DFT results

amorphous multicomponent oxide with In, Ga and Zn cations in a mole ratio of 1:1:4, In atom (bonded to 5 O; to 6 O without the defect; 2.44 Å from the defect) at an O vacancy (charge +2; the missing O was bonded to 1 In and 3 Zn; nearest metals Zn at 2.0 Å, Zn at 2.3 Å, In at 2.4 Å, Zn at 2.6 Å and Zn at 3.3 Å) by r2SCAN meta-GGA (remark: such values missed their lab check, which had only other elements; a learned potential made the glass) => quadrupole coupling C_Q of ¹¹⁵In -385 MHz, field-gradient asymmetry η 0.56
the reaction hfac* → CF3C(O)CC(CF3)O* + H* on Cu(111), hfac: hexafluoroacetylacetonate by RPBE//rev-vdW-DF2 => activation barrier from the adsorbed reactant 1.30 eV
amorphous HfO₂ with 6.7 OH per 100 Å² of surface, pyrrole adsorbed, 1.19 nm² cell by optB88-vdW//r2SCAN+rVV10 (remark: not checked against measurements; one patch of a glass that a learned potential made) => molecular adsorption energy (negative if bound) -0.89 eV
homogeneous gas reaction SiH₂Cl₂ + SiH₂ → SiH₃SiHCl₂ (bond insertion) by PW6B95-D3(BJ)//ωB97X-D3(BJ) => reaction enthalpy at 298 K -232.6 kJ/mol
amorphous phase of InGaZnO₄ (3 K/ps quench), In atom (with a share of the trapped electrons; neighbours O at 2.18, 2.19, 2.30, 2.30 and 2.32 Å; nearest metal Ga at 3.15 Å; 3.68 Å from the defect) at interstitial H (charge -1; as a hydroxyl; nearest metals Ga at 2.4 Å, In at 2.5 Å, In at 2.8 Å, In at 3.2 Å and Zn at 3.3 Å) by r2SCAN ΔSCF (remark: not checked against measurements; a learned potential made the glass; it may ionize in a larger cell; metals trap two of the electrons, and in HSE06 such forms are almost never as stable as charge +1; includes a lasting rearrangement of the glass; without the cell's charged background, about 0.2 eV higher per unit of positive charge) => core-level In 3d binding-energy shift (relative to its element's mean in the defect-free film) -1.22 eV
dipolar dissociation (DD) channel e⁻ + SiH₃(NCO) → H⁻ + [SiH₂(NCO)]⁺ + e⁻ (gas phase) by r2SCAN-D4//ωB97X-D3(BJ) (remark: not checked against measurements) => thermochemical threshold energy at 0 K 10.76 eV
vanadium on W's site in free-standing monolayer WSe2 (2H) under 2% biaxial compression by r2SCAN+rVV10 (remark: such values missed their lab check) => transition level above valence band (0/-1) 0.50 eV, transition level below conduction band (0/-1) 1.26 eV, transition level relative to the vacuum level (0/-1) -4.76 eV
gas-phase oxidative addition Rh(C2H4)(acac) + SiH2Cl2 → Rh(SiH2Cl)(C2H4)(acac)Cl, acac: acetylacetonate by PBE0-D3(BJ)//ωB97X-D3(BJ) (remark: the same calculation in ωB97M-V missed its lab check on activation energies) => activation enthalpy at 298 K (from separated reactants, singlet path) -91.1 kJ/mol
bare Cu₂O(111) surface, ordered monolayer of the phosphonic acid C6H6F9O3P (R-PO(OH)2 → RPO3H* + H*, R = 1H,1H,2H,2H-perfluorohexyl, H* on a surface anion), 1.61 molecules per nm², 1 per cell by rev-vdW-DF2 (remark: this kind of calculation missed its lab check; a non-stoichiometric surface may be more stable; protons moved, so the layer isn't quite the equation's product; includes a rearrangement of the surface) => monolayer thickness (from the uncoated surface's top atom to the molecules', not counting H) 5.2 Å
aluminum [Fm-3m, No. 225], boron interstitial (Bᵢ), 108-site supercell by r2SCAN meta-GGA => Bader charge of B -3.61 e, shortest B-Al distance 2.12 Å, coordination number of B 6, relaxation volume 11.0 Å³, isotropic value of the elastic dipole tensor 6.4 eV
diamond cubic silicon, tantalum interstitial (Taᵢ), charge +2, spin 3/2, about Td symmetry, nucleus: Si with 4 Si at 2.34 to 2.44 Å and 1 Ta at 2.49 Å, 2.49 Å from the atom with the most spin, mean of 4 alike by PBEsol on HSE06 geometries (remark: sensitive to the k-mesh; the isotropic part lacks core polarization) => isotropic ²⁹Si hyperfine coupling a -4.23 MHz, axial ²⁹Si hyperfine coupling b (A∥ = a + 2b) 0.25 MHz
all-amorphous HfO₂-on-InGaZnO₄ stack, model's 16 O atoms bonded to four Hf in the amorphous HfO2 in a stack by PBEsol on HSE06 geometries (remark: atoms' shifts narrowly missed their lab check; one small model of the interface; the band offset between the layers probably has the wrong sign) => mean initial-state O 1s binding-energy shift (relative to the mean line inside the amorphous InGaZnO4) -0.63 eV, lowest initial-state O 1s binding-energy shift (relative to the mean line inside the amorphous InGaZnO4) -0.96 eV, highest initial-state O 1s binding-energy shift (relative to the mean line inside the amorphous InGaZnO4) -0.33 eV
Σ3 (111)[1-10] symmetric tilt grain boundary of CsCl-structured NiAl with C in interstitial sites, 1.76 solute atoms per nm² by r2SCAN meta-GGA (remark: not checked against measurements) => segregation energy from the same sort of site in bulk NiAl (negative if bound) (most stable site) -1.32 eV
gaseous Y(tBu)Cl2 by PBE0-D3(BJ) => dipole moment 3.23 D, HOMO energy -6.22 eV, theoretical HOMO-LUMO gap 4.23 eV, zero-point energy 315.8 kJ/mol, standard entropy at 298 K 446 J/(mol K), harmonic wavenumber of the strongest infrared band 2968 cm-1
SiF_ads → F_ads + Si_ads on the (211) surface of rhodium by optB88-vdW//rev-vdW-DF2 (remark: the same calculation in rev-vdW-DF2 missed its lab check) => activation barrier from the adsorbed reactant 1.73 eV
α-GeTe [R3m], Sb on Te's site by r2SCAN+rVV10 => Bader charge of the Sb atom (defect charge -1) -0.24 e
elementary step CH₂C(CH)CH₂* + O* → CH₂C(C)CH₂* + OH* on Mo(111) by harmonic transition-state theory on rev-vdW-DF2 (remark: this method missed its lab check on barriers) => log10 of the forward rate constant in s⁻¹ (200 °C, per site at unit coverages) 5.3, log10 of the forward rate constant in s⁻¹ (300 °C, per site at unit coverages) 6.7, log10 of the forward rate constant in s⁻¹ (400 °C, per site at unit coverages) 7.7, log10 of the backward rate constant in s⁻¹ (300 °C, per site at unit coverages) 7.4
Ge(100)-(2×1) surface made up of H–Ge–Ge–OH dimers with all OH groups on one side of the row, band of the Ge-O stretch of O bonded to Ge and Mo (mixed with the skeletal bend at Mo bonded to Cl and three O; one mode per cell) at the reacting site after the step O-H* + MoO2Cl2 → O-MoO2Cl* + HCl, 1.3 nm² cell by r2SCAN+rVV10 (remark: the product may have lower forms) => harmonic wavenumber 461 cm-1, harmonic wavenumber with D in place of H 461 cm-1
amorphous multicomponent oxide with In, Ga and Zn cations in a mole ratio of 3:1:2, Zn atom (bonded to 4 O; 3.82 Å from the defect) at an O vacancy (charge 0; the missing O was bonded to 2 In, 1 Ga and 1 Zn; nearest metals In at 1.5 Å, In at 1.7 Å, Ga at 2.3 Å, Zn at 2.9 Å and Ga at 3.4 Å) by HSE06 on r2SCAN geometries (remark: such values missed their lab check; a learned potential made the glass; includes a lasting rearrangement of the glass) => quadrupole coupling C_Q of ⁶⁷Zn -21.4 MHz
a-In-Zn-O (cation ratio In:Zn = 1:2), O atom (bonded to 3 In and 1 Zn; 3.14 Å from the defect) at an O vacancy holding two H (charge +2; as one H on metal and a hydroxyl; the missing O was bonded to 2 In and 2 Zn; nearest metals Zn at 1.9 Å, In at 2.0 Å, In at 2.3 Å, Zn at 3.0 Å and Zn at 3.5 Å) by r2SCAN meta-GGA (remark: such values missed their lab check; a learned potential made the glass) => quadrupole coupling C_Q of ¹⁷O 1.94 MHz, field-gradient asymmetry η 0.77
H_i in a-In-Ga-Zn-O (In:Ga:Zn = 5:1:3) by DD-PBE0 (remark: a learned potential made the glass; not checked against measurements; leaves out levels buried in the valence band; some of its traps are shallow in r2SCAN, and may ionise in a larger cell) => standard deviation over sites of the filled Kohn-Sham defect level (charge -1, as a hydroxyl beside two trapped electrons) 0.37 eV
the aqueous cleavage of the Si-Si bond of Si(OH)F-Si on an edge of a ten-atom cage cut from silicon and capped with H, as on a (100) face (a cluster model of silicon) by OH⁻, 3 further explicit waters, etchant at 1 mol/L, associative path by ωB97M-V/SMD//B3LYP-D4 (remark: this method missed its lab check) => electronic energy of the product complex relative to the separated reactants -180.9 kJ/mol
AlFI(ads) on CoAl(110) with Al/Co termination by rev-vdW-DF2 (remark: a bond is so stretched that an adsorbate may be little more than its pieces; some starts fell apart, so it may be short-lived) => net Bader charge on the adsorbate 0.43 e, work function change on adsorption (one adsorbate per 0.91 nm²) 0.17 eV, highest harmonic wavenumber of the adsorbate 822 cm-1
amorphous multicomponent oxide with In, Ga and Zn cations in a mole ratio of 4:2:3, O atom (bonded to 1 In, 1 Ga and 1 Zn at 1.81 to 2.10 Å), defect-free, quenched sample 1 by HSE06 on r2SCAN geometries (remark: such values missed their lab check; a learned potential made the glass) => quadrupole coupling C_Q of ¹⁷O 6.87 MHz
bare Ru(0001), reaction Ru(chd)(CO)3 → C9H7O3Ru* + H* (by C-H scission; Ru(chd)(CO)3 = tricarbonyl(1,3-cyclohexadiene)ruthenium) at a full inhibitor layer of ethanol (bound by EtOH → C2H5O* + ½ H2; 5.7 per nm²), less one molecule per cell,, 1.57 nm² cell, gas at 10 Pa by transition-state theory on optB88-vdW//r2SCAN+rVV10 (remark: not checked against measurements; an unconfirmed saddle; assumes that the H is carried off; the inhibitors move aside, over an unknown barrier; with estimated vibrations) => log10 of the net rate per site in s⁻¹, ignoring competing reactions (150 °C) -7.2, log10 of the net rate per site in s⁻¹, ignoring competing reactions (250 °C) -6.6, log10 of the net rate per site in s⁻¹, ignoring competing reactions (350 °C) -6.2
La₂Ni₅B₄ [C2/m, No. 12], r2SCAN structure, axes b < c < a by LAK + Boltzmann transport with a constant mean free path (remark: the same calculation in r2SCAN missed its lab check; so anisotropic that a polycrystal's value can lie far from the mean) => ordinary weak-field Hall coefficient at 295 K (negative if electron-like) (averaged over directions) -0.006 ×10⁻¹⁰ m³/C
gaseous VOF3, name: trifluorooxovanadium by ωB97M-V//ωB97X-D3(BJ) (remark: not checked against measurements) => vertical ionization energy 13.95 eV, adiabatic ionization energy 13.01 eV, adiabatic electron affinity 2.95 eV
gas-phase dissociation InH2(OEt) → InH(OEt) + H by B2GP-PLYP-D3(BJ)//ωB97X-D3(BJ) (remark: not checked against measurements) => bond dissociation energy at 0 K 2.84 eV
H adsorbed on clean Ir(111), coverage 7.9 nm⁻², 0.76 nm² cell by RPBE//r2SCAN+rVV10 (remark: r2SCAN+rVV10 missed its lab check on level shifts) => work function 5.25 eV, change in work function from the unmodified surface -0.11 eV
reaction Al(MeCp)I* → Al(MeCp)* + I* on Al/Sc-terminated Al3Sc(111) by RPBE//rev-vdW-DF2 (remark: this method puts whole depositions too far uphill; an adsorbate has partly split) => reaction energy (each species adsorbed separately) -0.42 eV
N vacancy with added F near the interface of Al2O3 on GaN(0001), 1.5 Å into the GaN from interface 1, the Ga face, (0001), of GaN against Al2O3 by HSE06 hybrid DFT (remark: one site in one model; the defect moves or rebonds away from this site; includes a wider rearrangement of the stack; not checked against measurements) => passivation reaction energy (negative if exothermic) exchanging atoms with F2 molecules (Fermi level at mid-gap of GaN) -3.05 eV, passivation reaction energy (negative if exothermic) from HF, releasing 1/2 H2 (Fermi level at mid-gap of GaN) -0.14 eV
one Na atom adsorbed on freestanding graphene with an SW defect by RPBE on r2SCAN+rVV10 geometries (remark: the same calculation in r2SCAN+rVV10 missed its lab check) => binding energy (at its deepest site, against the free atom, positive if bound) 0.90 eV, energy relative to the free atom (at the transition state for passing through) 7.31 eV, energy relative to an adatom on the pristine sheet (at its deepest site) -0.46 eV, energy relative to an adatom on the pristine sheet (at the transition state for passing through) 7.75 eV